formula & space group & theory & remark & mixing energy relative to LuScTa$_{2}$O$_{8}$ and LuScNb$_{2}$O$_{8}$ in the P2 structure [meV atom⁻¹] \\
\hline
Lu1 Nb1 O8 Sc1 Ta1 & #3 & DFT (LDA) & doubtful: it includes the strain energy of another functional's geometry & -0.626 \\